compound	symmetry	system	functional	remark	result
Ca3YAl8	P3m1	neutral B interstitial, 36-atom cell	DFT-r2SCAN	-	largest host-atom relaxation distance 0.749 Å
rhombohedral BaPdNiGa	#160	(112̄0)-oriented surface, d_slab = 6.4 Å	DFT-r2SCAN	-	nearest-neighbor distance averaged over all atoms 2.591 Å; extent of the slab's atomic coordinates along the surface normal 4.929 Å; shortest interatomic distance 2.381 Å
orthorhombic Ca₂Ag₄ZnGa₃	#21	In-for-Ga substitution (InGa) (4-fold site), sublattice concentration 1/9	DFT-r2SCAN	-	energy of substitution -0.04 eV
orthorhombic BaCaZnBi₂	#36	(100)-oriented surface, d_slab = 9.5 Å	DFT-PBEsol	-	electron affinity χ 3.16 eV
RbNaIrF6	P312	neutral H interstitial, 27-atom cell, from the pure elements	DFT (LDA)	doubtful: it includes the strain energy of another functional's geometry	E_form -0.76 eV
CrB-type molybdenum monoboride	-	(100)-oriented surface, d_slab = 6.3 Å	DFT-HSE06	doubtful: it includes the strain energy of another functional's geometry	surface energy per unit area 4.10 J/m^2
SnSi7C2Ge6	Cm	B substituting for C (4-fold site), 1 in 6	GAM	-	energy of substitution -0.61 eV
rhombohedral InSnTe	#166	nanosheet, 1L	SG4	-	theoretical bandgap energy 0.27 eV